| crystal | space group | case | functional | result |
|---|---|---|---|---|
| Au2AgInSb | P3m1 | - | r2SCAN+SOC | N(E) within ~0.4 eV of E_F 0.372 states/eV per atom |
| SrAg2GeSi | I4mm | (100) surface, 6.6 Å thick film | HSE06 | calculated bandgap 0.00 eV |
| Nb3ReSe8 | Cm | - | rVV10 | total magnetic moment per atom 0.07 Bohr magnetons per atom |
| Mg3Y3Ir2Au | P-62m | - | HSE06 | calculated bandgap 0.00 eV |